Calculated properties

| Formula | Symmetry | Functional | Result |
|---|---|---|---|
| Sc3AlN | Pm-3m | r2SCAN | interband ε2 (0.5 eV) 0.00; interband ε2 (0.75 eV) 0.00; interband ε2 (1 eV) 0.57; interband ε2 (1.25 eV) 9.5; interband ε2 (1.5 eV) 16; interband ε2 (2 eV) 24 |
| GaRu₂Sc | P4/mmm | r2SCAN | interband ε2 (3 eV) 14; interband ε2 (5 eV) 13 |
| ZnMnN | R3m | r2SCAN | interband ε2 (3 eV) 13; interband ε2 (5 eV) 8.3 |
| FeNbP | Pnma | r2SCAN | interband ε2 (3 eV) 19; interband ε2 (5 eV) 11 |
| Zn₃CuPd₂ | P4/mmm | r2SCAN | interband ε2 (0.5 eV) 29; interband ε2 (0.75 eV) 50; interband ε2 (1 eV) 35; interband ε2 (1.25 eV) 18; interband ε2 (1.5 eV) 13; interband ε2 (2 eV) 6.6 |
| Zn₇Mg₂La₃ | R3̄m | r2SCAN | interband ε2 (0.5 eV) 84; interband ε2 (0.75 eV) 64; interband ε2 (1 eV) 45; interband ε2 (1.25 eV) 37; interband ε2 (1.5 eV) 26; interband ε2 (2 eV) 19 |
| Al₄Rh₃Ni | P4/mmm | r2SCAN | interband ε2 (0.5 eV) 28; interband ε2 (0.75 eV) 44; interband ε2 (1 eV) 29; interband ε2 (1.25 eV) 22; interband ε2 (1.5 eV) 18; interband ε2 (2 eV) 13 |
| Ru₂Sr₃Ge₇ | Cmmm | r2SCAN | interband ε2 (3 eV) 11; interband ε2 (5 eV) 7.3 |
| CuBaTe₂S₄ | I4̄2m | r2SCAN | interband ε2 (3 eV) 5.3; interband ε2 (5 eV) 6.0 |
| GaNaPo₂ | I4/mcm | r2SCAN+rVV10 | interband ε2 (0.5 eV) 0.03; interband ε2 (0.75 eV) 0.04; interband ε2 (1 eV) 0.08; interband ε2 (1.25 eV) 0.41; interband ε2 (1.5 eV) 4.9; interband ε2 (2 eV) 14 |
| GaZrHf | Fmmm | r2SCAN | interband ε2 (0.5 eV) 66; interband ε2 (0.75 eV) 40; interband ε2 (1 eV) 25; interband ε2 (1.25 eV) 21; interband ε2 (1.5 eV) 16; interband ε2 (2 eV) 14 |
| PdRhNiZr | Pmmm | r2SCAN | interband ε2 (3 eV) 27; interband ε2 (5 eV) 8.0 |